Ag2AuNbO4 (space group P-6m2), at the lattice parameters of Na2AuNbO4; PBEsol (remark: doubtful: the k-mesh, or the interpolation on it, may be too coarse); DOS near EF (about ±0.2 eV): 0.170 states/eV per atom
K2CuAsCl6 (space group Fm-3m); HSE03; calculated lowest direct band-gap energy E_dir: 2.588 eV